[r²SCAN] Ba2 Ga3 Mg4 Zn1 [P-4m2]: dip position in the reflection spectrum = 510 nm, dip reflectivity R_dip = 43 %